Simulation summary

GaZn3Cu4La2 [P-4m2] by r²SCAN+SOC → mean density of states in a window of roughly ±0.4 eV centred on EF 0.619 states/eV per atom
VWO4 [P-421m], Nb_W defect, 25% Nb substitution by PBEsol+U → mean density of states in a window of roughly ±0.4 eV centred on EF 0.360 states/eV per atom, spin polarization near EF 18.37 %, maximum local spin moment 2.240 μ_B
Fe3CrNb2 [P63/mmc] by r2SCAN meta-GGA (remark: doubtful) → mean density of states in a window of roughly ±0.4 eV centred on EF 0.955 states/eV per atom, spin polarization near EF -1.13 %, maximum local spin moment 2.491 μ_B
NbHf2CN2 [I4mm] by TM → mean density of states in a window of roughly ±0.4 eV centred on EF 0.315 states/eV per atom
YTi2Rh2 [I4/mmm], neutral Y vacancy, 25-atom cell by DFT (PBEsol) → mean density of states in a window of roughly ±0.4 eV centred on EF 0.885 states/eV per atom
V4GeSiN2 [P-6m2], neutral V vacancy (site 2 of 2), 32-atom cell by r²SCAN+SOC → mean density of states in a window of roughly ±0.4 eV centred on EF 0.679 states/eV per atom
Y8GeAs3Te3 [R-3m], neutral C_i defect, cell size N_atoms = 30 by HSE06 hybrid DFT → mean density of states in a window of roughly ±0.4 eV centred on EF 0.265 states/eV per atom
Cu4NiCo7 [P3m1] by r²SCAN+SOC → mean density of states in a window of roughly ±0.4 eV centred on EF 0.692 states/eV per atom, maximum local spin moment 1.806 μ_B, largest orbital moment magnitude on any atom 0.080 μ_B